Simulation summary

Q: What does PBE0-D3(BJ) on r2SCAN+rVV10 geometries give for the reaction Na-O + H2O → Na-OH + H-O of one molecule with one Na-O bond in glassy Na2Si2O5 (at one 2.2 Å bond picked for a low transition state and for a low product, with the attacked Na bonded to 3 O, and the leaving O to 1 Si and 2 Na at angles of 87° and 145° to the bond) (remark: a learned potential made the glass; the product is barely a minimum)?
A: The computed E_g (Γ point, TS) is 6.14 eV and the computed E_g (supercell, Γ, product state) is 6.08 eV.

Q: What does PBE0-D3(BJ) on r2SCAN+rVV10 geometries give for the reaction Si-H + HF → Si-F + H2 of one molecule with one Si-H bond in hydrogenated amorphous silicon carbonitride (a-SiCN:H, 21 at.% H, Si46N32C26H28 cell) (at one 1.49 Å bond picked as typical, with the attacked Si bonded to H at 1.49, N at 1.81, C at 1.94 and C at 2.13 Å, and the leaving H to 1 Si) (remark: the glass is a bond-switching model; this glass's gap and easiest reactions may be those of defects)?
A: The computed gamma-point energy gap of the simulation cell before exposure to the molecule is 3.17 eV, the computed E_g(Γ) of the cell in the reactant complex is 3.06 eV, the computed E_g (Γ point, TS) is 2.99 eV and the computed E_g (supercell, Γ, product state) is 3.16 eV.

Q: What does PBE0-D3(BJ) on r2SCAN+rVV10 geometries give for the reaction Hf-O + H2O → Hf-OH + H-O of one molecule with one Hf-O bond in glassy HfO2 (one bond chosen for a low-lying TS, d(Hf–O) = 2.08 Å, ∠Hf–O–Hf = 106° and 147° from this bond, 6 O on the attacked Hf, 3 Hf on the leaving O) (remark: a learned potential made the glass; the attacked bond doesn't fully break)?
A: The computed E_g (Γ point, TS) is 6.52 eV and the computed E_g (supercell, Γ, product state) is 6.50 eV.

Task: estimate the PBE0-D3(BJ) on r2SCAN+rVV10 geometries result for the reaction P-O + HF → P-F + H-O of one molecule with one P-O bond in PSG with a 1:8 P:Si atomic ratio (modeled as Si32P4O74) (local environment of one typical 1.56 Å bond: 4 O around the attacked P, 1 P and 1 Si around the departing O, with a 143° bond angle at the latter) (remark: the glass is a bond-switching model).
Answer: computed gamma-point energy gap of the simulation cell before exposure to the molecule 7.85 eV, computed E_g(Γ) of the cell in the reactant complex 7.89 eV and computed E_g (supercell, Γ, product state) 7.86 eV

Task: estimate the PBE0-D3(BJ) on r2SCAN+rVV10 geometries result for the reaction Si-O + HCl → Si-Cl + H-O of one molecule with one Si-O bond in amorphous SiO2 (at one 1.62 Å bond picked for a low transition state, with the attacked Si bonded to 4 O, and the leaving O to 2 Si at an angle of 128° to the bond) (remark: a learned potential made the glass).
Answer: computed gamma-point energy gap of the simulation cell before exposure to the molecule 8.30 eV, computed E_g(Γ) of the cell in the reactant complex 7.84 eV and computed E_g (supercell, Γ, product state) 7.46 eV

Q: What does r2SCAN+rVV10 give for the reaction Si-O + HBr → Si-Br + H-O of one molecule with one Si-O bond in amorphous Si2N2O (at one 1.63 Å bond picked for a low transition state and for a low product, with the attacked Si bonded to 3 O and 1 N, and the leaving O to 2 Si at an angle of 120° to the bond) (remark: a learned potential made the glass)?
A: The computed gamma-point energy gap of the simulation cell before exposure to the molecule is 4.11 eV and the computed E_g(Γ) of the cell in the reactant complex is 4.11 eV.

Q: What does PBE0-D3(BJ) on r2SCAN+rVV10 geometries give for the reaction Si-H + NH3 → Si-NH2 + H2 of one molecule with one Si-H bond in hydrogenated amorphous silicon carbonitride (SiCN:H) with 39% H (modelled as Si36N22C28H54) (at one 1.47 Å bond picked as typical, with the attacked Si bonded to 1 H and 3 N, and the leaving H to 1 Si) (remark: the glass is a bond-switching model)?
A: The computed gamma-point energy gap of the simulation cell before exposure to the molecule is 5.49 eV, the computed E_g(Γ) of the cell in the reactant complex is 5.45 eV, the computed E_g (Γ point, TS) is 5.48 eV and the computed E_g (supercell, Γ, product state) is 5.41 eV.

Q: What does PBE0-D3(BJ) on r2SCAN+rVV10 geometries give for the reaction Si-CH3 + H2 → Si-H + CH4 of one molecule with one Si-CH3 bond in Si22C22O33H66 supercell representing low-k OSG (SiCOH) with one terminal methyl per Si (representative scissile bond of 1.84 Å, attacked Si center bearing 3 O and 1 C, departing C bearing 3 H and 1 Si, angled 111°, 111° and 111° from that bond) (remark: the glass is a bond-switching model)?
A: The computed gamma-point energy gap of the simulation cell before exposure to the molecule is 7.60 eV, the computed E_g(Γ) of the cell in the reactant complex is 7.66 eV, the computed E_g (Γ point, TS) is 6.38 eV and the computed E_g (supercell, Γ, product state) is 7.61 eV.

Q: What does PBE0-D3(BJ) on r2SCAN+rVV10 geometries give for the reaction Hf-N + H2O → Hf-OH + H-N of one molecule with one Hf-N bond in glassy Hf2Si2O5N2 (for cleavage of one representative 2.12 Å bond between the attacked Hf, bound to 3 O and 2 N, and the leaving N, bridging 1 Si and 2 Hf at 99° and 135° to the bond) (remark: a learned potential made the glass; the attacked bond doesn't fully break)?
A: The computed E_g (Γ point, TS) is 4.98 eV and the computed E_g (supercell, Γ, product state) is 4.97 eV.

Q: What does PBE0-D3(BJ) on r2SCAN+rVV10 geometries give for the reaction Al-N + H2 → Al-H + H-N of one molecule with one Al-N bond in glassy AlN (one typical site: 1.9 Å bond, attacked Al with 4 N neighbors, leaving N with 4 Al neighbors, angles to the bond 112°, 116° and 121°) (remark: a learned potential made the glass)?
A: The computed gamma-point energy gap of the simulation cell before exposure to the molecule is 4.45 eV and the computed E_g(Γ) of the cell in the reactant complex is 4.60 eV.

Task: estimate the PBE0-D3(BJ) on r2SCAN+rVV10 geometries result for the reaction Si-O + NH3 → Si-NH2 + H-O of one molecule with one Si-O bond in Si30C10O55H30 supercell representing OSG (SiCOH) with 1 terminal methyl per 3 Si (at a typical Si–O–Si linkage of 137°, breaking bond 1.62 Å, target Si bonded to 4 O, leaving O to 2 Si) (remark: the glass is a bond-switching model).
Answer: computed gamma-point energy gap of the simulation cell before exposure to the molecule 7.95 eV, computed E_g(Γ) of the cell in the reactant complex 6.62 eV, computed E_g (Γ point, TS) 7.30 eV and computed E_g (supercell, Γ, product state) 7.17 eV

Task: estimate the r2SCAN+rVV10 result for the reaction B-O + NH3 → B-NH2 + H-O of one molecule with one B-O bond in borophosphosilicate glass with three B and two P to 14 Si (modelled as Si28B6P4O75) (at one 1.37 Å bond picked as typical, with the attacked B bonded to 3 O, and the leaving O to 1 B and 1 Si at an angle of 138° to the bond) (remark: the glass is a bond-switching model).
Answer: computed gamma-point energy gap of the simulation cell before exposure to the molecule 5.71 eV, computed E_g(Γ) of the cell in the reactant complex 5.65 eV, computed E_g (Γ point, TS) 5.65 eV and computed E_g (supercell, Γ, product state) 5.25 eV

Q: What does r2SCAN+rVV10 give for the reaction In-O + HF → In-F + H-O of one molecule with one In-O bond in amorphous In2O3 (at one 2.24 Å bond picked for a low transition state, with the attacked In bonded to 5 O, and the leaving O to 4 In at angles of 97°, 101° and 135° to the bond) (remark: a learned potential made the glass)?
A: The computed gamma-point energy gap of the simulation cell before exposure to the molecule is 1.18 eV.

Task: estimate the PBE0-D3(BJ) on r2SCAN+rVV10 geometries result for the reaction Ta-N + H2O → Ta-OH + H-N of one molecule with one Ta-N bond in glassy Ta3N5 (for one representative 2.17 Å Ta–N bond, attacked Ta coordinated by 7 N, leaving N by 3 Ta, at 98° and 100° to the breaking bond) (remark: a learned potential made the glass; the molecule falls apart with no barrier; the attacked bond doesn't fully break).
Answer: computed E_g (supercell, Γ, product state) 2.91 eV

Task: estimate the PBE0-D3(BJ) on r2SCAN+rVV10 geometries result for the reaction Si-N + H2O → Si-OH + H-N of one molecule with one Si-N bond in silicon-rich amorphous SiN:H containing 13 at.% hydrogen (modeled as Si52N56H16) (at one 1.81 Å bond picked for a low product, with the attacked Si bonded to 1 H, 2 N and 1 Si, and the leaving N to 3 Si at angles of 107° and 133° to the bond) (remark: the glass is a bond-switching model).
Answer: computed gamma-point energy gap of the simulation cell before exposure to the molecule 4.08 eV, computed E_g(Γ) of the cell in the reactant complex 4.08 eV, computed E_g (Γ point, TS) 4.15 eV and computed E_g (supercell, Γ, product state) 4.15 eV

Q: What does PBE0-D3(BJ) on r2SCAN+rVV10 geometries give for the reaction Si-CH3 + NH3 → Si-NH2 + CH4 of one molecule with one Si-CH3 bond in amorphous Si40C44H60 (SiC:H, [H] = 42 at.%) (at one 1.87 Å bond picked for a low transition state, with the attacked Si bonded to 1 H and 3 C, and the leaving C to 3 H and 1 Si at angles of 107°, 112° and 114° to the bond) (remark: the glass is a bond-switching model)?
A: The computed gamma-point energy gap of the simulation cell before exposure to the molecule is 4.32 eV, the computed E_g(Γ) of the cell in the reactant complex is 4.31 eV, the computed E_g (Γ point, TS) is 4.30 eV and the computed E_g (supercell, Γ, product state) is 4.32 eV.

Task: estimate the PBE0-D3(BJ) on r2SCAN+rVV10 geometries result for the reaction Si-CH3 + NH3 → Si-NH2 + CH4 of one molecule with one Si-CH3 bond in methyl-terminated OSG (SiCOH) with Me/Si ≈ 0.67 (Si27C18O45H54 cell) (for one 1.83 Å Si–C bond selected for low transition-state energy, attacked Si coordinated by 3 O and 1 C, leaving C by 3 H and 1 Si, at 110°, 110° and 113° to the breaking bond) (remark: the glass is a bond-switching model).
Answer: computed gamma-point energy gap of the simulation cell before exposure to the molecule 7.91 eV, computed E_g(Γ) of the cell in the reactant complex 7.09 eV, computed E_g (Γ point, TS) 5.59 eV and computed E_g (supercell, Γ, product state) 6.90 eV

Q: What does PBE0-D3(BJ) on r2SCAN+rVV10 geometries give for the reaction Si-O + NH3 → Si-NH2 + H-O of one molecule with one Si-O bond in FSG dielectric (SiOF) with [F] = 7 at.% (Si36F8O68) (at a typical Si–O–Si linkage of 142°, breaking bond 1.62 Å, target Si bonded to 4 O, leaving O to 2 Si) (remark: the glass is a bond-switching model)?
A: The computed gamma-point energy gap of the simulation cell before exposure to the molecule is 8.47 eV, the computed E_g(Γ) of the cell in the reactant complex is 7.91 eV, the computed E_g (Γ point, TS) is 7.14 eV and the computed E_g (supercell, Γ, product state) is 7.55 eV.

Task: estimate the PBE0-D3(BJ) on r2SCAN+rVV10 geometries result for the reaction Mg-O + H2O → Mg-OH + H-O of one molecule with one Mg-O bond in glassy CaMgSi2O6 (at one 2.01 Å bond picked as typical, with the attacked Mg bonded to 6 O, and the leaving O to 1 Si, 2 Mg and 1 Ca at angles of 100°, 110° and 126° to the bond) (remark: a learned potential made the glass; the attacked bond doesn't fully break).
Answer: computed E_g (Γ point, TS) 6.38 eV and computed E_g (supercell, Γ, product state) 6.47 eV

Q: What does PBE0-D3(BJ) on r2SCAN+rVV10 geometries give for the reaction B-N + H2 → B-H + H-N of one molecule with one B-N bond in amorphous sp²-bonded BN (at one 1.45 Å bond picked as typical, with the attacked B bonded to 3 N, and the leaving N to 3 B at angles of 116° and 130° to the bond) (remark: the glass is a bond-switching model; the attacked bond doesn't fully break)?
A: The computed E_g (Γ point, TS) is 4.24 eV and the computed E_g (supercell, Γ, product state) is 4.22 eV.

Q: What does PBE0-D3(BJ) on r2SCAN+rVV10 geometries give for the reaction Si-N + H2 → Si-H + H-N of one molecule with one Si-N bond in amorphous SiOCN with 11% H (modelled as Si40O40N18C10H14) (at one 1.73 Å bond picked for a low transition state, with the attacked Si bonded to 2 O, 1 N and 1 C, and the leaving N to 3 Si at angles of 107° and 135° to the bond) (remark: the glass is a bond-switching model)?
A: The computed gamma-point energy gap of the simulation cell before exposure to the molecule is 6.67 eV and the computed E_g(Γ) of the cell in the reactant complex is 6.75 eV.

Q: What does PBE0-D3(BJ) on r2SCAN+rVV10 geometries give for the reaction Si-O + HF → Si-F + H-O of one molecule with one Si-O bond in amorphous MgSiO3 (at one 1.59 Å bond picked for a low transition state, with the attacked Si bonded to 4 O, and the leaving O to 1 Si and 2 Mg at angles of 90° and 135° to the bond) (remark: a learned potential made the glass; the highest of 2 saddles; the attacked bond doesn't fully break)?
A: The computed E_g (Γ point, TS) is 6.16 eV.

Task: estimate the PBE0-D3(BJ) on r2SCAN+rVV10 geometries result for the reaction Si-N + NH3 → Si-NH2 + H-N of one molecule with one Si-N bond in glassy Si3N4 (one bond chosen for a low-lying TS, d(Si–N) = 1.8 Å, ∠Si–N–Si = 114° and 115° from this bond, 4 N on the attacked Si, 3 Si on the leaving N) (remark: a learned potential made the glass; the attacked bond doesn't fully break).
Answer: computed E_g (Γ point, TS) 5.01 eV and computed E_g (supercell, Γ, product state) 5.09 eV

Task: estimate the PBE0-D3(BJ) on r2SCAN+rVV10 geometries result for the reaction Si-Si + NH3 → Si-NH2 + H-Si of one molecule with one Si-Si bond in amorphous Si:H at 10 at.% H concentration (cell composition H12Si108) (one site selected for a low TS, d(Si–Si) = 2.49 Å, neighbors: 4 Si (attacked atom), 4 Si (leaving atom), angles to the bond at the leaving atom = 82°, 111°, 132°) (remark: a learned potential made the glass; the highest of 2 saddles).
Answer: computed E_g (Γ point, TS) 2.27 eV